Simulation summary

The (010) surface plane of C1 Ge1 Si1 [Cm, No. 8] (5.0 Å film) was studied in HSE06, where its DOS within ~0.2 eV of EF equals 0.267 states/eV per atom.

Within HISS, the (101) surface plane of Ni2 Si2 Sr1 [I4/mmm, No. 139] (3.7 Å film) (remark: doubtful) is found to have a DOS within ~0.2 eV of EF of 0.466 states/eV per atom.

Au2 La1 Zn2 [I4/mmm, No. 139] was studied in r2SCAN+SOC, where its DOS within ~0.2 eV of EF equals 0.548 states/eV per atom.

The (010) surface plane of Al6 Co5 Fe1 [Cmmm, No. 65] (18.0 Å film) was studied in r2SCAN+rVV10, where its DOS within ~0.2 eV of EF equals 0.386 states/eV per atom.